Computed values

Q: What does r2SCAN give for La2Pd3CuGa4 intermetallic (P-4m2) (-1.6% uniaxial deformation along [100])?
A: The mean atomic volume is 19.3 Å3/atom.

Q: What does PBEsol give for Li4AlGa3O8 (P1)?
A: The formation energy is -2.28 eV/atom.

Task: estimate the SCAN result for Co2Al intermetallic (P63/mmc).
Answer: net magnetic moment μ 0.99 μB/atom

Task: estimate the r2SCAN result for the lanthanum lutetium bismuth antimonide La3LuBiSb3 (Amm2) (-0.75% biaxial strain parallel to (001)).
Answer: cell parameter a 4.545 Å, b 12.85 Å, c 9.195 Å, mass density 7.211 g cm⁻³, average nearest-neighbor distance ⟨dNN⟩ 3.174 Å and shortest Bi–neighbor distance in the first coordination shell 3.176 Å

Q: What does SevenNet-l3i5 (machine-learned potential) give for FeCo2Rh intermetallic (I-4m2)?
A: The elastic stiffness coefficient c44 is 66.28 GPa and the Voigt-Reuss-Hill Poisson ratio ν_VRH is 0.344.

Task: estimate the PBEsol result for the copper indium gallium telluride CuInGaTe4 (P222).
Answer: formation energy -0.18 eV/atom

Task: estimate the r2SCAN result for MgMoN2 (P63mc).
Answer: E_onset (α = 10 μm⁻¹) 1.751 eV, R(589 nm) 38.78 %, optical constant n at 589 nm 4.120, extinction coefficient κ (λ = 589 nm) 0.839, optical constant n at 193 nm 2.190 and extinction coefficient κ (λ = 193 nm) 2.424

Q: What does rev-vdW-DF2 give for the cobalt telluride Co2Te (Cmcm)?
A: The formation energy is -0.03 eV/atom.

Q: What does B3LYP give for the sodium silver thallium fluoride Na2AgTlF6 (R3) (-3% biaxial strain parallel to (11-20))?
A: The calculated E_gap is 3.07 eV.

Task: estimate the r2SCAN result for Mg4Co2NiZn intermetallic (R-3m).
Answer: B0 68 GPa

Task: estimate the r2SCAN result for the scandium rhodium cobalt silicide ScRhCoSi2 (C2) (-0.5% uniaxial deformation along [100]).
Answer: cell parameter a 5.453 Å, b 16.40 Å, c 5.551 Å, mass density 6.060 g cm⁻³, average nearest-neighbor distance ⟨dNN⟩ 2.391 Å and shortest Si–neighbor distance in the first coordination shell 2.219 Å

Task: estimate the Stillinger-Weber (force field) result for Cd2Zn2SSe3 (P3m1) (remark: without LO-TO splitting).
Answer: highest Γ-point phonon frequency 421 1/cm

Q: What does HSE06@PBE give for a sheet of In2SeS?
A: The calculated E_gap is 2.35 eV.

Q: What does PBEsol give for Cr3Au5 intermetallic (Cmmm) (remark: not the ground state)?
A: The electronic DOS in a window of about ±0.2 eV centered on the Fermi energy is 0.786 states/eV per atom, the spin polarisation near the Fermi level is 45.27 % and the largest single-site spin moment (m_max) is 3.575 μB.

Task: estimate the PBEsol result for Ti2CoAl3 intermetallic (Cmmm).
Answer: cell parameter a 3.788 Å, b 11.61 Å, c 3.937 Å, mass density 4.520 g cm⁻³ and average nearest-neighbor distance ⟨dNN⟩ 2.653 Å

Task: estimate the rVV10 result for PdNb2S6 (C2/m) (at 0.5 GPa).
Answer: calculated E_gap 0.00 eV